DFT results

Crystal & Symmetry & Case & Method & Electron affinity [eV] \\
\hline
Ta2NbO7F & Cmmm & (120) surface plane, top layer O, then TaO, from the bulk band edges & r2SCAN meta-GGA & 4.71 \\
Bi4CoAl7O18 & P2 & (100) surface plane, top layer Bi, then AlO4, from the bulk band edges & r²SCAN+U & 2.12 \\